Task: estimate the RPBE+D3 result for InAl5N3As3 (space group P3m1, trigonal).
Answer: density of states within about 0.4 eV of the Fermi level 0.185 states/eV per atom